{"formula": "SnGeO2", "sg": "Pc", "xc": "SevenNet-0 (machine-learned potential)", "remark": "doubtful: it includes the strain energy of another functional's geometry", "energy of mixing from GeO and SnO in the Pca21 structure [meV/atom]": -15.41}